compound	case	theory	remark	result
Ta(CH₃OH)(CH₃O)₄N_ad on N-term. ε-TaN(10-11)	-	RPBE//rev-vdW-DF2	the same calculation in rev-vdW-DF2 missed its lab check; some starts fell apart, so it may be short-lived	ΔEf (vs. Ta(s), CH₄(g), H₂O(g), NH₃(g), H₂(g)) 1.76 eV
In-Ga-O in the amorphous phase (In:Ga at. ratio 2:1)	O atom (bonded to 3 In and 1 Ga; 3.17 Å from the defect) at an O vacancy (charge 0; the missing O was bonded to 2 In and 1 Ga; nearest metals Ga at 1.5 Å, In at 1.9 Å, In at 2.4 Å, In at 3.2 Å and Ga at 3.3 Å)	HSE06 on r2SCAN geometries	such values missed their lab check; a learned potential made the glass	electric quadrupole coupling constant C_Q of the O-17 nucleus 1.71 MHz
aqueous oxidation of the SiH-Si back bond at a corner site of an H-capped Si10 cluster modelling silicon (111), by H₂O₂ with HF	3 extra waters included explicitly, relative to the preassociated etchant at 1 M, single-step oxidation path	B3LYP-D4/C-PCM	this method missed its lab check	free-energy increase ΔG at 25 °C between the two states identified by ωB97M-V as setting the barrier 129.9 kJ mol⁻¹
reaction Ir(CH2CH)(C2H4)(acac)* → Ir(CH2CH)(acac)* + C2H4* on Ir(100)	acac: acetylacetonate	r2SCAN+rVV10//rev-vdW-DF2	the same calculation in rev-vdW-DF2 missed its lab check; DFT didn't follow the whole path	reaction barrier measured from the adsorbed reactant 0.64 eV